Computed values

Within RPBE//r2SCAN+rVV10, the reaction Hf* + 4 F* + 2 H2(g) → Hf vacancy + HfH2F2(g) + 2 HF(g) at a top Hf atom (originally bonded to 6 F) on amorphous HfF4 (1.39 nm² cell) (remark: r2SCAN+rVV10 missed its lab check on which materials etch; one site of one small amorphous model) is found to have a total reaction energy per atom removed of 4.88 eV.
SiMe3(OMe) adsorbed on amorphous SiO2 with 4.1 F per nm² (coverage 0.69 per nm², intact) was studied in RPBE-D3//r2SCAN+rVV10 (remark: not checked against measurements; one small patch, and a learned potential made the glass; the surface is metastable, as it has a lower form), where its adsorption energy, negative when adsorption is favourable equals -0.58 eV.
Within rev-vdW-DF2//r2SCAN+rVV10, pivalic acid adsorbed on amorphous Si3N4 with surface densities of 4.3 NH2 and 4.3 NH per nm² (simulation cell cross-section 1.16 nm²) (remark: not checked against measurements; one patch of a glass that a learned potential made; the slab has a lower form) is found to have a molecular ΔE_ads (negative for binding) of -0.99 eV.
Within r2SCAN ΔSCF, an O atom (neighbours Zn at 1.97 Å (which has 4 O), Zn at 1.99 Å (4 O), Zn at 1.99 Å (4 O), In at 2.16 Å (5 O)) in amorphous In-Zn oxide (In:Zn = 1:3) (defect-free, quenched sample 1) (remark: not checked against measurements; a learned potential made the glass) is found to have an O 1s XPS binding energy shift vs. the mean over O atoms in the defect-free film of 0.48 eV.
Within r²SCAN, the nitrogen interstitial (N(i)) in HZO [No. 7] (polar orthorhombic phase, Hf and Zr in alternate (001) planes, charge 0, at a 3-fold site of O, C1 symmetry, atom: the defect's N, with 1 O, 1 Hf and 2 Zr as neighbours) is found to have an Einstein frequency along the stiffest axis (all other atoms fixed) of 921 cm⁻¹, a middle principal Einstein frequency of the atom with the rest of the lattice held fixed of 614 cm⁻¹ and a single-atom vibrational frequency in the softest direction with all other atoms frozen of 340 cm⁻¹.
Within RPBE//rev-vdW-DF2, molybdenum dibromide dioxide [No. 9] (remark: not checked against measurements; has imaginary modes) is found to have a harmonic enthalpy of formation at 298 K from solid Mo, O2 gas at 1 bar and Br2 gas at 1 bar of -1.218 eV atom⁻¹.
Within LC-ωPBE-D3(BJ)/SMD//B3LYP-D4, the aqueous cleavage of the In-P bond of In(OH)2(H2O)-PH2 (a cluster model of InP) by water (no further explicit waters, etchant at 1 mol/L, hydrolysis) (remark: this method missed its lab check; includes the metal's uptake of water; the metal may hold too few waters) is found to have a ΔG of the reactant complex vs. separated reactants (25 °C) of 6.5 kJ/mol, a ΔG(separated reactants → TS, 25 °C) for concerted In–O formation, In–P cleavage and H transfer of 132.5 kJ/mol and a ΔG_PC relative to isolated reactants (T = 25 °C) of 42.3 kJ/mol.
W(C6H6)2 adsorbed on W(110) was studied in detailed balance with unit sticking on optB88-vdW//rev-vdW-DF2 (remark: the same calculation in rev-vdW-DF2 missed its lab check on binding energies), where its log10 k_des (s⁻¹) at 200 °C equals -2.5, its log10 k_des (s⁻¹) at 300 °C equals 0.7 and its log10 k_des (s⁻¹) at 400 °C equals 2.9.
The reaction Mo(CO)6 → Mo(CO)6* (between the inhibitors) at a full inhibitor layer of trimethylamine (bound by NMe3 → C3H8N* + ½ H2; 3.3 per nm²) on bare (110) face of molybdenum (10 Pa gas pressure, 1.54 nm² cell) was studied in transition-state theory on r2SCAN+rVV10 (remark: not checked against measurements; from a constrained structure, not a true saddle; the top may be a constrained point on the way into the layer; with estimated vibrations), where its log10 of the prefactor of the reaction from the adsorbed state in s⁻¹ at 250 °C equals 10.8 and its common logarithm of the forward reaction rate coefficient (per second, from the adsorbed state) at 250 °C equals 12.2.
Within LC-ωPBE-D3(BJ)/SMD//B3LYP-D4, Si–N bond cleavage by HF together with H3O⁺ in the silicon nitride cluster model Si(NH2)F2-N(SiH3)2 in aqueous solution (microsolvated by 3 additional H2O, c(preassociated etchant) = 1 mol/L, associative path) (remark: this method missed its lab check; the change with temperature is unreliable; probably overstates the barrier, as another protonated group would leave first; ωB97M-V's Si-N barriers are far below those from measured etch rates) is found to have a decadic logarithm of the Eyring–Polanyi rate per bond in s⁻¹ at 80 °C with the pre-formed etchant complex at 1 mol dm⁻³ of 7.3.
A rhodium substitutional (Rh(Si)) in diamond cubic silicon was studied in DD-RSH-CAM, where its d_NN(Rh–Si) at q = -1 equals 2.25 Å and its distance of the Rh atom from the lattice site, charge -1 equals 0.30 Å.
the W(110)/wz-AlN(0001)/W(110) heterostructure under short-circuit conditions (8 cation planes thick, bcc W strained to fit the film, abrupt single-domain model, planes counted from the interface that the polarization points away from) was studied in r2SCAN+rVV10 (remark: not checked against measurements), where its g(E_F) for cation layer 1 equals 0.011 per eV per cation, its g(E_F) for cation layer 2 equals 0.00092 per eV per cation, its g(E_F) for cation layer 3 equals 9.7e-05 per eV per cation, its g(E_F) for cation layer 4 equals 1.4e-05 per eV per cation, its g(E_F) for cation layer 5 equals 4.2e-05 per eV per cation and its g(E_F) for cation layer 6 equals 0.00055 per eV per cation.
Within DD-RSH-CAM, interstitial Fe in wurtzite GaN [P63mc] (remark: a lower state may be missing; this method missed its lab check on levels) is found to have a zero-phonon line for hole capture in charge state +1 of 2.70 eV, a reorganization energy for hole capture by the q = +1 defect of 0.59 eV, a mean energy of the phonons coupled to hole capture by a centre of charge +1 of 78 meV, a lower bound on the electron–phonon coupling strength (Huang–Rhys S) for hole capture at defect charge +1 of 7.5, a classical activation energy for non-radiative capture of a hole by the defect with charge +1 of 1.89 eV and a vertical emission energy for radiative hole capture by the +1 state of 2.11 eV.
Within rev-vdW-DF2, F atom transfer from adsorbed SiFI3 to the Si-terminated Mo3Si(110) surface, leaving SiI3* is found to have a F–Si distance in the transition state, breaking bond of 2.54 Å, a ν_imag of the transition state (magnitude, slab frozen) of 130 cm⁻¹, a q_ads(TS), net Bader charge of -0.91 e and a zero-point energy correction to the forward activation energy of -0.04 eV.
Within r2SCAN with a full core hole, an O atom (neighbours In at 2.16 Å (which has 5 O), In at 2.16 Å (5 O), In at 2.17 Å (5 O), In at 2.24 Å (7 O)) in In2O3 in the amorphous phase (quenched sample #1, defects: none, rearranged to lower energy, broadening: 1 eV, energy calibration: measured ZnO peak) (remark: not checked against measurements; a learned potential made the glass) is found to have an absolute height of the 1st of 3 peaks in the oxygen K-edge absorption spectrum of 1.25 Mb, an O K-edge XAS peak cross-section (peak 2 of 3) of 0.72 Mb and a maximum cross-section of the 3rd of 3 peaks in the O K-edge absorption spectrum of 0.37 Mb.
Si3Ge (P-4m2) with Al on 6.25% of the Ge sites (7.5×10²⁰ cm⁻³) (ordered alloy, periodic array of neutral dopants, at the undoped r2SCAN lattice, no spin-orbit coupling) was studied in LAK on r2SCAN geometries (remark: not checked against measurements), where its VBM energy of the doped crystal relative to the pristine VBM, after alignment at the host cores equals 0.106 eV, its spectral weight retained by the valence band edge equals 96 %, its fraction of the valence band edge state on aluminum equals 2.5 %, its dopant-induced CB edge shift (host-core reference) equals 0.075 eV, its unfolded spectral weight of the conduction band minimum equals 96 % and its Al character of the CBM equals 1.2 %.
Within HSE06 ΔSCF, an O atom (bonded to 3 Al at 1.79 to 2.19 Å and 1 Hf at 2.34 Å; 2.4 Å from the defect's centre; 1.5 Å into the amorphous Al2O3 from the interface) at an O vacancy (charge +2; 0.3 Å into the amorphous Al2O3 from the interface) in a stack of amorphous HfO2 on amorphous Al2O3 (remark: atoms' shifts narrowly missed their lab check; one small model of the interface; includes a wider rearrangement of the stack; atoms move off their sites; the defect has rebonded away from its first site) is found to have a XPS binding-energy shift of O 1s from the same atom's defect-free value of 0.64 eV.
C_ad on RhAl(110) (mixed Al/Rh termination) (carbon in the energetically favored site, area density 1.3 nm⁻²) was studied in BEEF-vdW on rescaled rev-vdW-DF2 geometries (remark: the same calculation in rev-vdW-DF2 missed its lab check on pure metals), where its E_ads = E(slab + C) − E(slab) − [E(CH4, gas) − 2 E(H2, gas)] equals 3.20 eV.
The reaction Si-C + H2O → Si-OH + H-C of one molecule with one Si-C bond in a-SiC:H (42 at.% H, Si40C44H60) (at one 1.91 Å bond picked for a low product, with the attacked Si bonded to 1 H and 3 C, and the leaving C to 1 H and 3 Si at angles of 101°, 103° and 131° to the bond) was studied in r2SCAN+rVV10 (remark: not checked against measurements; the glass is a bond-switching model), where its relative energy ΔE of the reactant complex (free gas + empty glass = 0) equals -0.22 eV.
Within r2SCAN+rVV10, Mo(C6H6)2 adsorbed on a full inhibitor layer of acetylacetone (enol) (bound by Hacac + OH* → C5H7O2* + H2O; 3.6 per nm²), less one molecule per cell, on amorphous Al2O3 with 7.2 OH per nm² (1.11 nm² cell) (remark: one patch of a glass that a learned potential made; the slab has a lower form) is found to have a shortest molybdenum–hydrogen distance, from the molecule to an inhibitor of 3.25 Å, a height of the precursor's Mo relative to the undisturbed layer's topmost non-H atom of 2.0 Å and a q_Bader of the adsorbed molecule of 0.01 e.
AlCl3 on the (111) surface of rhodium was studied in RPBE//rev-vdW-DF2 (remark: the same calculation in rev-vdW-DF2 missed its lab check; some starts fell apart, so it may be short-lived), where its surface binding energy of the adsorbate, E_b (negative if bound) equals -0.93 eV and its formation energy E_f with respect to solid aluminum and gaseous HCl and H2 equals -3.82 eV.
wurtzite-structure GaN with 16.7% of its cation sites occupied by B ((0001) layer, +3% biaxial strain, one quasi-random Ga40B8N48 structure, lowest polarization-inversion path found with no constraint on the path, 48 formula units) was studied in r2SCAN+rVV10 (remark: not checked against measurements), where its activation barrier for ferroelectric switching equals 98.5 meV per formula unit.
polar orthorhombic (Pca21) Hf0.5Zr0.5O2 with La on 6.25% of the cation sites and Ta on 6.25% of the cation sites (mechanically free, single Hf14Zr14La2Ta2O64 SQS, monodomain, long axis as 1, polarization as 3, sign of P taken from the fluorite reference) was studied in r2SCAN+rVV10 (remark: not checked against measurements), where its elastic constant C44 equals 87 GPa, its elastic constant C55 equals 85 GPa and its elastic constant C66 equals 123 GPa.
Within DD-RSH-CAM, the phosphorus interstitial (P(i)) in GeSi3 [No. 115] (alloy with an ordered atomic arrangement) (remark: a lower state may be missing; a charge may not be stable; this method missed its lab check) is found to have a (+1/0) charge transition level above the VBM of 0.44 eV, a (+1/0) charge transition level below the CBM of 0.45 eV, a (0/-1) charge transition level above the VBM of 0.51 eV and a (0/-1) charge transition level below the CBM of 0.38 eV.
Within B2GP-PLYP-D3(BJ)//ωB97X-D3(BJ), the gas-phase ion-pair formation e⁻ + Me2S → SMe⁻ + CH3⁺ + e⁻ (parent molecule: dimethyl sulfide) (remark: not checked against measurements) is found to have a thermochemical onset at 0 K of 11.04 eV.
the gas-phase ion-pair formation e⁻ + GeMeEt → GeEt⁺ + CH3⁻ + e⁻ was studied in ωB97M-V//ωB97X-D3(BJ) (remark: not checked against measurements), where its thermochemical onset at 0 K equals 9.43 eV.
Within a collision-limit estimate on r2SCAN-D4//PBE0-D3(BJ), the gas-phase reaction Mo(OEt)4 → Mo(OEt)3 + OEt (remark: not checked against measurements) is found to have a log10 of the upper-bound first-order rate constant (s⁻¹) in the high-pressure limit at 200 °C of -14.5, a log10 of the upper-bound first-order rate constant (s⁻¹) in the high-pressure limit at 300 °C of -8.5 and a log10 of the upper-bound first-order rate constant (s⁻¹) in the high-pressure limit at 400 °C of -4.3.
A surface N atom (bonded to 4 Al; 2.2 Å below the surface's top heavy atom; one of 7 alike) of AlN(0001), with three F for every four top Al atoms was studied in PBEsol ΔSCF on r2SCAN+rVV10 geometries (remark: its lab check passed, but had no case like this; the slab has an unscreened polarization field), where its N 1s photoelectron peak position on a vacuum-referenced binding-energy scale calibrated with one experimental line equals 403.53 eV.
Within r2SCAN+rVV10, a Ti atom (bonded to 4 Cl) of gaseous titanium tetrachloride (TiCl4) (isolated molecular species) is found to have a titanium–chlorine bond length of 2.17 Å.
Within PBEsol, antisite disorder in Ni5Al3 [Cmmm] (long-range order parameter 0.00, where 1 is ordered and 0 random) (remark: a cell changed shape, which a film might not allow) is found to have an atomic RMSD from ideal lattice sites of 0.22 Å and a largest principal strain against the perfect crystal at equal volume (in any cell, uncertain by up to 2 points) of 10.5 %.
Within transition-state theory on r2SCAN+rVV10 (no better than guessing on published processes), the initial uptake of bis(cyclopentadienyl)ruthenium with no inhibitor on clean Ru(0001) vs. AlN(0001) with 75% of the surface Al atoms terminated by NH2 and 25% by NH3 (gas-phase precursor at a pressure of 10 Pa) (remark: this method missed its lab check on sticking probabilities; first steps on ideal surfaces, not a film's selectivity; this approach missed its lab check on selectivity; uptake on Ru(0001) may be too high) is found to have an orders of magnitude by which uptake on Ru(0001) is faster than on AlN at 150 °C of 39.3, an orders of magnitude by which uptake on Ru(0001) is faster than on AlN at 250 °C of 32.4 and an orders of magnitude by which uptake on Ru(0001) is faster than on AlN at 350 °C of 27.7.
Within harmonic transition-state theory on optB88-vdW//rev-vdW-DF2, the reaction Co(tmeda)Cl2* → CoCl2* + tmeda* on Co(0001) (tmeda: tetramethylethylenediamine) (remark: the same calculation in rev-vdW-DF2 missed its lab check on barriers; a lower path, on which other bonds change too, may exist; the barrier may be far too high, as the path may not begin at the reactant's lowest pose; it probably has a faster way to split; only an estimate, as no saddle converged) is found to have a log10 k_b (s⁻¹ per site, unit coverages) at 300 °C of -1.1 and a log10 of the reactive sticking coefficient at 300 °C of 0.0.